compound & space group & functional & bulk elastic modulus [GPa] \\
\hline
orthorhombic La$_2$Sn$_3$Bi$_3$ & Pmmm & r2SCAN+rVV10 & 58 \\